Simulation summary

Cd2HgSeTe2 [Cm], Bi substituting for Se, 1 in 6 by hybrid DFT (HSE06) → calculated largest eigenvalue gap in the neighborhood of the Fermi level 0.393 eV, calculated highest occupied to lowest unoccupied eigenvalue gap 0.000 eV
SrZnAsF, (100) surface slab, ≈8 Å thick, As → Bi substitution at the outermost As sites by HSEsol → CBM depth below vacuum 2.45 eV
Sb2AsSe2 [C2/m] by HSE06+D3(BJ) (remark: doubtful: it includes the strain energy of another functional's geometry) → formation energy -0.18 eV atom⁻¹
SrCaMo2O8 [I-4, tetragonal] by TASK (remark: doubtful) → orientationally averaged effective hole mass (harmonic average) 2.752 m_0